Computed values

DLPNO-CCSD(T)/CBS//B3LYP-D4 plus ωB97M-V/SMD solvation with no outer waters gives the ligand-exchange equilibrium [TiO(H$_{2}$O)$_{5}$]²⁺ + C$_{2}$H$_{6}$O$_{2}$ ⇌ [TiO(C$_{2}$H$_{6}$O$_{2}$)(H$_{2}$O)$_{3}$]²⁺ + 2 H$_{2}$O in water (ligand, in any protonation state: ethylene glycol) (remark: not checked against measurements, and ωB97M-V/SMD's mean absolute error on binding constants is 9.3 log units) a log10 of the equilibrium constant at 25 °C of 1.3.
DD-r2SCAN gives C replacing O paired with La replacing Hf in monoclinic HfO$_{2}$ in P2$_{1}$/c, No. 14 (O site with Hf coordination number 4 and average bond distance 2.20 Å, supercell moment 1 μB for charge -2, 0 μB for charge -3, metastable atomic arrangement for charge -3) (remark: the pair isn't bound at some charges; the host also self-traps holes; such values missed their lab check) an emission width at 0 K (hole capture at charge -3) of 0.49 eV.
TASK gives an N vacancy with 2 H atoms added near the interface between Si$_{3}$N$_{4}$ and the polar faces of GaN (GaN(0001)/a-Si$_{3}$N$_{4}$, Ga face, interface 1, distance 1.5 Å into a-Si$_{3}$N$_{4}$) (remark: one site in one model; the same calculation in HSE06 missed its lab check) a transition level above valence band of GaN (+1/-1) of 2.33 eV.
RPBE//rev-vdW-DF2 predicts that the reaction Rh(acac)(cod)* → Rh(acac)* + cod* on Rh(111) precovered with 5.7 CO per nm² (1.57 nm² cell, acac: acetylacetonate, cod: 1,5-cyclooctadiene) (remark: only an estimate, as no saddle converged) has an energy of the transition state relative to the gas-phase reactant of 3.85 eV.
PBEsol predicts that antipolar o-ZrO$_{2}$ (Pbca) with 6.25% Mg cation substitution compensated by 3.12% vacancies on the O sublattice (epitaxial constraint: polar phase (001), biaxial strain -2%, orientation of lowest energy for this phase, 1 SQS, Zr$_{30}$Mg$_{2}$O$_{62}$) (remark: not checked against measurements) has a shortest edge of the pseudocubic cell of 4.955 Å, a middle edge of the pseudocubic cell of 5.123 Å and a longest edge of the pseudocubic cell of 5.229 Å.
DD-PBE0 on r2SCAN geometries predicts that amorphous SiOₓ (x = 1.5) containing one interstitial Y atom (midgap Fermi level) (remark: not checked against measurements; the glass is a bond-switching model) has a most stable charge state of 1 e.
HSE06 predicts that Li on In's site in InAl3As4 in P-43m (an ordered alloy) (remark: not converged with the cell's size; may be too deep) has an emission width at 300 K (electron capture at charge -1) of 0.37 eV.
r2SCAN + defect scattering theory gives P on Si's site near Si on Nb's site in hexagonal NbSi$_{2}$ in P6$_{2}$22, No. 180 (remark: not checked against measurements; less reliable, as a host atom has left its site; another form has nearly the same energy) a residual resistivity in the dilute limit (averaged over directions) of 65.3 μΩ cm per at.%, a residual resistivity in the dilute limit (along a) of 81.9 μΩ cm per at.% and a residual resistivity in the dilute limit (along c) of 32.1 μΩ cm per at.%.
HSE06 on r2SCAN geometries predicts that a Zn atom (bonded to 4 O; 3.72 Å from the defect) at an O vacancy (charge +2; the missing O was bonded to 3 Ga; nearest metals Ga at 2.7 Å, Ga at 2.7 Å, Ga at 3.3 Å, Zn at 3.3 Å and Ga at 3.3 Å) in amorphous Ga-Zn oxide (Ga:Zn = 2:1) (remark: such values missed their lab check; a learned potential made the glass) has a quadrupole coupling C_Q of ⁶⁷Zn of 25.9 MHz.
PBE0-D3(BJ) on r2SCAN+rVV10 geometries gives one NO molecule in organosilica glass (SiCOH) with equimolar CH3 and Si (model composition Si$_{22}$C$_{22}$O$_{33}$H$_{66}$) (single-cell bottleneck, center-to-nearest-atom distance 1.91 Å in the pristine glass, closest approach 2.50 Å between O and H) (remark: not checked against measurements; the glass is a bond-switching model; the search can miss sites where the gas takes an electron or reacts; the top is approximate, as no saddle converged) a barrier to permeation (highest point of the easiest path through the glass, relative to the free gas) of 0.04 eV and a barrier to diffusion (highest point of the easiest path through the glass, relative to the lowest site) of 0.25 eV.
RPBE on rescaled rev-vdW-DF2 geometries predicts that outward diffusion of C at the Al-terminated NiAl(100) surface (1.5 C atoms/nm², from its most stable site 2.15 to 4.3 Å deep to that up to 2.15 Å deep) (remark: not checked against measurements; not the effective barrier, as the route passes a lower minimum that would trap the atom) has an energy of the saddle point relative to the starting site (without zero-point energy) of 0.07 eV.
transition-state theory on r2SCAN+rVV10 predicts that the reaction Si-O + H2 → Si-H + H-O of one molecule with one Si-O bond in Hf$_{2}$Si$_{2}$O$_{5}$N$_{2}$ (amorphous) (reaction at one typical bond 1.66 Å long, with 2 O and 2 N around the attacked silicon and 1 Si and 2 Hf around the outgoing oxygen, whose remaining bonds lie 92° and 97° from the reacting bond) (remark: not checked against measurements; a learned potential made the glass; other bonds change too; the search is unsure in glasses with a metal; the highest of 2 saddles; no tunnelling or back reaction) has a log10 of the rate constant in s⁻¹ (once the molecule is beside the bond, 400 °C) of -3.5, a log10 of the rate per bond in s⁻¹ (in equilibrium with the gas at 1 bar, 400 °C) of -17.2, a log10 of the rate constant in s⁻¹ (once the molecule is beside the bond, 900 °C) of 3.1 and a log10 of the rate per bond in s⁻¹ (in equilibrium with the gas at 1 bar, 900 °C) of -7.2.
rev-vdW-DF2 gives an interstitial O atom just below the stepped (211) surface of iridium (O coverage 15.1 atoms/nm² (11 per cell), most weakly bound atom at its most stable site 2.15–4.3 Å below the surface, the rest staying adsorbed) (remark: this method missed its lab check on pure metals) an energy relative to O on the surface of 2.07 eV.
HSE06 gives Hf replacing La paired with Hf replacing La in A-La$_{2}$O$_{3}$ (charge -1, spin 1/2, about C1 symmetry, nucleus: O with 4 La at 2.31 to 2.57 Å, part of the defect, 5.09 Å from the atom with the most spin) (remark: this charge is never the stable one; the cell is far too small for this state) a principal ¹⁷O hyperfine value (smallest in size) of -2.34 MHz, a principal ¹⁷O hyperfine value (middle in size) of -2.39 MHz, a principal ¹⁷O hyperfine value (largest in size) of -2.88 MHz and a core-polarization part of the isotropic ¹⁷O hyperfine coupling of 0.01 MHz.
rev-vdW-DF2 predicts that an adsorbed O atom on the Ru(0001) surface (weakest-bound of 6 O_ads per cell (10.5 nm⁻²), lowest-energy site, the rest coadsorbed) has a largest displacement of a host atom (in the cell, from all its O atoms together) of 0.14 Å and a strain energy of the host lattice (in the cell, from all its O atoms together) of 0.59 eV.
rev-vdW-DF2 predicts that atomic boron occupying a subsurface interstice of cobalt/silicon-terminated CoSi$_{2}$(110) (1.2 × 10¹⁴ B atoms/cm², most stable position down to a depth of 2.15 Å) (remark: this method missed its lab check on pure metals; a host atom moved far off its site) has an absorption energy (B taken from gaseous BH3 minus 3/2 H2, negative if exothermic) of -0.20 eV and an energy relative to B on the surface of 0.01 eV.
HSE06 ΔSCF predicts that a C atom (bonded to 3 Si at 1.77 to 1.78 Å; 2.1 Å from the defect's centre; 2.0 Å into the 4H-SiC from the interface) at a Si vacancy (charge -3; spin moment 1 μB; 3.8 Å into the 4H-SiC from the interface) in a stack of SiO2 on 4H-SiC(11-20) (remark: atoms' shifts narrowly missed their lab check; one small model of the interface; the mean of any spin-split line) has a core-level C 1s binding-energy shift (relative to the mean line inside the 4H-SiC without the defect) of -3.08 eV.
harmonic transition-state theory on RPBE//rev-vdW-DF2 predicts that CH$_{2}$C(CH)CH$_{2}$* dissociation to CH$_{2}$C(C)CH$_{2}$* + H* on the RuAl(110) surface exposing both Al and Ru has a log10 of the forward rate constant in s⁻¹ (200 °C) of 6.8, a log10 of the forward rate constant in s⁻¹ (300 °C) of 7.9, a log10 of the forward rate constant in s⁻¹ (400 °C) of 8.7 and a log10 of the backward rate constant in s⁻¹ (300 °C, per site at unit coverages) of 6.7.
PBEsol gives the band of the symmetric N-H stretch of weakly hydrogen-bonded NH2 bonded to Si (one mode per cell) at the reacting site after the step N-H* + Hf(NEtMe)4 → N-Hf(NEtMe)3* + HNEtMe on β-phase Si$_{3}$N$_{4}$ (0001) surface with areal densities of 6.0 NH$_{2}$/nm² and 6.0 NH/nm² (1.5 nm² supercell) (remark: the product may have lower forms) a mean length of the stretching bonds of 1.022 Å.
RPBE//rev-vdW-DF2 predicts that CH3 adsorbed on Si-terminated C54-TiSi2(111) precovered with 1.7 C6H6 per nm² (1.82 nm² cell) (remark: the same calculation in rev-vdW-DF2 missed its lab check on clean surfaces; the clean surface's cell may differ in width) has a change in adsorption energy from the clean surface (positive if weaker) of -0.02 eV.
r2SCAN on r2SCAN+rVV10 geometries gives a Cl atom (bonded to 3 Mo of the surface; one of 3 alike) of reacted NbCl5 (split into Cl2Nb (on Mo) and 3 × Cl (on Mo)) on bare Mo(110) (coverage 0.89 per nm²) (remark: other products may be lower) a Bader charge of Cl (ground state) of -0.66 e, a Bader charge of Cl (with the core hole, counting its charge) of -0.13 e, an adsorbate's gain of Bader electrons with the core hole (which overstates the charge transfer) of 0.58 and a range of the initial-state Cl 2p3/2 shifts over the like atoms (highest less lowest) of 0.16 eV.
r2SCAN+rVV10 gives a W atom (in F4H3N2W; bonded to 4 F and 2 N, and to O of the surface) of the adsorbed product of the step O-WF5* + N2H4 → O-WF4(NHNH2)* + HF (earlier: WF6 binds at O-H and loses F as HF) on hydroxylated α-cristobalite SiO$_{2}$(101) (single silanols, 4.9 OH/nm²) (adsorbed at an areal density of 0.61/nm²) (remark: the product may have lower forms) a shortest bond length W-F of 1.86 Å, a longest bond length W-F of 1.94 Å, a shortest bond length W-N of 1.94 Å, a longest bond length W-N of 2.17 Å, a bond length W-O (to the surface) of 1.86 Å and a height above the adsorbate-free surface's top heavy atom of 1.8 Å.
r2SCAN predicts that the antipolar o-phase of ZrO$_{2}$ with space group P 2_1/b 2_1/c 2_1/a (Pbca) (coherent with the (011) plane of the polar phase at +1% biaxial strain, in its own most stable orientation) (remark: not checked against measurements) has an energy relative to the polar Pca21 film of -3.4 meV per formula unit.
HSE06 on r2SCAN geometries gives an O atom (bonded to 3 In and 1 Ga at 1.92 to 2.63 Å) in amorphous indium gallium zinc oxide with an atomic ratio of In:Ga:Zn = 2:3:1 (melt-quench model no. 4, without defects) (remark: such values missed their lab check; a learned potential made the glass) a quadrupole coupling C_Q of ¹⁷O of 2.59 MHz.